Crystal; Symmetry; Case; Method; ⁹Be hyperfine eigenvalue with the smallest magnitude [MHz]; Intermediate-magnitude principal ⁹Be hyperfine value [MHz]; Principal ⁹Be hyperfine coupling largest in magnitude [MHz]
C; Fd-3m; Be on C's site, charge +1, spin 3/2, about Td symmetry, nucleus: Be with 4 C at 1.69 to 1.70 Å, part of the defect and with the most spin; HSE06; 3.04; 3.04; 3.04